[SevenNet-0 (machine-learned potential)] Ca4Ni4Si3Ge (R3), +4.5% biaxial strain in the (0001) plane: E_strained − E_unstrained = 17.50 meV atom⁻¹, mean in-plane normal stress in the tension-positive convention = 3.011 GPa
[vdW-DF2] Rb2Al2PbSn (P4mm), [110]–[001] shear strain: +4.5% (remark: doubtful): density of states within about 0.2 eV of the Fermi energy = 0.199 states/eV per atom
[GLLB-SC] HfO2 (Pbcn), +1.5% uniaxial strain along [001] (remark: doubtful): directionally averaged hole effective mass (harmonic mean) = 1.888 m_e
[WC] K5AgO2Se (P4/mmm): bulk modulus K = 30 GPa
[DFT-LDA] Hf2Au4Cd3 (P-3m1) (remark: doubtful: it includes the strain energy of another functional's geometry): ΔH_f = -0.35 eV per atom
[AM05] TiFe2Ga (Fm-3m): average Fermi velocity = 1.780 10⁵ m/s, spin polarization P close to the Fermi level = -83.47 %, highest spin magnetic moment among all atomic sites = 0.657 Bohr magnetons
[CHGNet 0.3.0 (machine-learned potential)] wurtzite ZnS (P6_3mc), biaxially strained by -3% in the (11-20) plane: softest optical mode frequency at q = 0 (negative if unstable) = 82.22 cm^-1
[r²SCAN] Sn3ZnTe4 (R-3m): density of states within about 0.2 eV of the Fermi energy = 0.133 states/eV per atom